First-principles data

Task: estimate the HSEsol result for cubic Rb2MnF6 (ε_biax = -0.8% in the (111) plane).
Answer: calculated band gap 5.57 eV

Q: What does DFT-PBEsol give for BaZnF4 [R-3m]?
A: The calculated band gap is 3.77 eV.

Task: estimate the AM05 result for SrTi2SnO6 [P4/mmm] (under an applied pressure of 1.5 GPa).
Answer: calculated band gap 1.44 eV

Task: estimate the r²SCAN+D3(BJ) result for Cu2InAlS4 [P-3m1].
Answer: calculated band gap 1.41 eV

Task: estimate the DFT-PBE result for ordered Ge0.25Si0.75O2 [P-4] (ε_biax = +1.6% in the (001) plane).
Answer: calculated band gap 5.57 eV

Task: estimate the revPBE result for Al5PAs3Sb [Cm].
Answer: calculated band gap 1.04 eV

Q: What does DFT-PBE give for In2GaAlN4 [Cm] (+1% biaxial strain in the (001) plane)?
A: The calculated band gap is 0.72 eV.

Task: estimate the HSE06@PBE result for B2 KBr.
Answer: calculated band gap 5.23 eV
In experiments on KBr (Fm-3m), the band gap is 7.5 eV.

Task: estimate the HSEsol result for ScInN2 [R-3m].
Answer: calculated band gap 3.05 eV

Q: What does r²SCAN+D3(BJ) give for CuBr-IV (ε_biax = +1.5% in the (001) plane)?
A: The calculated band gap is 1.33 eV.
When unstrained CuBr (cubic (Td), F-43m) is measured, the band gap is 3.08 eV (single crystal, direct).

Task: estimate the DFT-PBEsol result for HfSnS4 [Cmmm] (ε_biax = -2.4% in the (001) plane).
Answer: calculated band gap 0.00 eV

Q: What does HSE06@PBE give for ST12 C?
A: The calculated band gap is 6.24 eV.
In experiments on C (phase not stated), the band gap is 5.5 eV (indirect).

Task: estimate the LDA (VWN) result for B2 YCu.
Answer: calculated band gap 0.00 eV
As measured, it has a band gap of 0 eV (B2 (CsCl type), a metal, no gap).

Task: estimate the HSE06@PBE result for ordered Hf0.5Zr0.5O2 [P-4m2] (-1% [001] uniaxial strain).
Answer: calculated band gap 6.22 eV

Q: What does GW (G₀W₀@PBE) give for AlBN2 [P3m1] (-3.6% biaxial strain in the (0001) plane)?
A: The calculated band gap is 5.00 eV.

Task: estimate the HSE06@PBE result for ordered In0.75Ga0.25Se [P3m1] (+2% [11-20] uniaxial strain, lateral dimensions fixed).
Answer: calculated band gap 0.77 eV